We ran r²SCAN on in-plane diffusion of F in the Σ3 (112)/[1-10] symmetric tilt GB of BCC W (remark: this method missed its lab check) and found that its F interstitial migration barrier along [1-10] is 1.06 eV and its F interstitial migration barrier along [11-1] is 0.96 eV.